Zn$_2$CuMg$_3$ (Cmcm, No. 63) by DFT-r2SCAN => interband ε2 (0.5 eV) 122, interband ε2 (0.75 eV) 91, interband ε2 (1 eV) 75, interband ε2 (1.25 eV) 52, interband ε2 (1.5 eV) 35, interband ε2 (2 eV) 18
Pd$_2$LaCa$_2$ (P2$_1$/m, No. 11) by DFT-r2SCAN => interband ε2 (0.5 eV) 61, interband ε2 (0.75 eV) 41, interband ε2 (1 eV) 28, interband ε2 (1.25 eV) 23, interband ε2 (1.5 eV) 19, interband ε2 (2 eV) 11
MnYbO$_4$ (I4$_1$/amd, No. 141) by r²SCAN+U => interband ε2 (3 eV) 1.7, interband ε2 (5 eV) 5.3
Ir$_3$HfSc$_2$ (Cmmm, No. 65) by DFT-r2SCAN => interband ε2 (0.5 eV) 33, interband ε2 (0.75 eV) 32, interband ε2 (1 eV) 26, interband ε2 (1.25 eV) 28, interband ε2 (1.5 eV) 29, interband ε2 (2 eV) 14